First-principles data

A C atom (in C2H5Ga; bonded to 3 H and C) of reacted GaEt3 (split into C2H5Ga (on Al and Ru) and 2 × C2H5 (on Ru)) on bare RuAl(110) (coverage 1.00 per nm²) was studied in PBEsol ΔSCF on r²SCAN+rVV10 geometries (remark: not checked against measurements; other products may be lower; the hole is probably overscreened in this small cell; a charge-transfer final state, so the main line may lie higher), where its ΔBE (C 1s, adsorbate-free surface WF added) vs. C bonded to 3 H and C in TEGa gas equals -0.51 eV.
Within ωB97M-V/SMD//B3LYP-D4, Si–O scission in SiGe oxide by F⁻(aq) (cluster model: Si(OH)3-OGe(OH)3) (3 additional explicit water molecules, 1 M etchant, associative mechanism) (remark: this method missed its lab check) is found to have a free energy of activation ΔG_act (25 °C, max. rise from reactants or any prior minimum) of 50.6 kJ mol⁻¹, a log10 of the pseudo-first-order Eyring rate constant per bond in s⁻¹ at 25 °C and 1 mol/L etchant of 3.9 and a log10 k_Eyring (second order, per bond, k in L mol⁻¹ s⁻¹, dilute limit, 25 °C) of 3.9.
Within r²SCAN with HSE06 band edges, a platinum dopant on a zinc site (Pt_Zn) in zinc oxide ZnO (optimal growth conditions for doping, Pt at 0 eV and Zn at -2.18 eV on a chemical-potential scale where the pure elements are 0) (remark: an unsure finite-size correction; not checked against measurements) is found to have a formation energy at the VBM for charge state +3 of 0.28 eV.
Within RPBE, regular Hf-O bond near the a-HfO2/a-InGaZn4O7 interface (0.9 Å into the amorphous HfO2 from interface 1, total charge 0, reaction: Hf-O + H2 → Hf-H + H-O) (remark: one path at one site in one model; the reactants have a lower arrangement; not checked against measurements) is found to have an EIS − E(site⁰) − E(H2, gas) of 1.60 eV.